First-principles data

Calculations on a phosphorus-for-selenium substitution in cubic SeZn (q = -1) with HSE06 yield a diagonal element of the isotropic on-site force-constant matrix of P of 12.6 eV/Å².